SrO (strontia) [P63/mmc] / r2SCAN meta-GGA / net magnetization 0.0 μB/atom
Fe5O16P4 [P-1] / HSE06 hybrid DFT / net magnetization 0.0 μB/atom
As12Be8BiP3Sn8 [C2] / r2SCANh / net magnetization 0.0 μB/atom
C6Nb5Zr [C2/m] / DFT-LDA / net magnetization 0.0 μB/atom
GaLaMg [P-62m] / r2SCAN meta-GGA / net magnetization 0.0 μB/atom
ThFe3Al2 [Cmmm] / r2SCAN meta-GGA / net magnetization 1.2 μB/atom
CuGaTe4Zn2 [I-42m] / HSEsol / net magnetization 0.0 μB/atom
Cr15Ta16PoO88 [R3m] / r2SCAN+rVV10 / net magnetization 0.0 μB/atom
Au3La3Sb4 [I-43d] / r2SCAN meta-GGA / net magnetization 0.0 μB/atom
Ca3MgO [Pm-3m] / r2SCAN+rVV10 / net magnetization 0.0 μB/atom
Ag6MgS4 [P42/nmc] / r2SCAN meta-GGA / net magnetization 0.0 μB/atom
As2FeNaO7 [P21/c] / r2SCAN+U / net magnetization 0.0 μB/atom
In4LiPd [I4/mcm] / r2SCAN+rVV10 / net magnetization 0.0 μB/atom
I2Se2V [C2/m] / r2SCAN meta-GGA / net magnetization 0.0 μB/atom
CsO6SbTe [Imma] / HSE06 hybrid DFT / net magnetization 0.0 μB/atom
Cs2Pd3S4 [Fmmm] / r2SCAN meta-GGA / net magnetization 0.0 μB/atom
Ga2Ir2Pr [P4/nmm] / r2SCAN meta-GGA (remark: 4f moments left out) / net magnetization 0.0 μB/atom
Ca16NiO32Si7 [P1] / r2SCAN meta-GGA / net magnetization 0.0 μB/atom
OsSiTi [Ima2] / r2SCAN meta-GGA / net magnetization 0.0 μB/atom
Ba3Ca2N6Si2 [C2/c] / r2SCAN meta-GGA / net magnetization 0.0 μB/atom
MgTi [P4/nmm] / r2SCAN meta-GGA (remark: the magnetic order is undecided) / net magnetization 0.1 μB/atom
GeNb [Immm] / r2SCAN meta-GGA / net magnetization 0.0 μB/atom
NbNi6Sc [P63/mmc] / r2SCAN meta-GGA / net magnetization 0.0 μB/atom
Ga5ReRu6 [Cmmm] / r2SCAN meta-GGA / net magnetization 0.0 μB/atom